Calculated properties

monoclinic V2Sr2O7 (C2/m) was studied in r²SCAN shifted to the HSE06 gap, where its refractive index n (λ → ∞) equals 1.87, its ion-clamped dielectric constant equals 3.50, its refractive index at a wavelength of 589 nm equals 1.92, its Δn (long-wavelength limit) equals 0.084, its birefringence Δn at 589 nm equals 0.089 and its Abbe no. equals 26.
tetragonal Bi4CdBa2Li3 (P-4m2) was studied in r²SCAN+rVV10, where its unscreened free-electron (Drude) plasma energy equals 4.44 eV, its smallest eigenvalue of the unscreened plasma frequency tensor equals 0.14 eV, its energy of the lowest-lying plasmon equals 10.93 eV, its solar-weighted absorptance of an optically thick sample equals 54 %, its light transmittance τv of a 10 nm layer equals 39 % and its hyperbolic bandwidth equals 1.01 eV.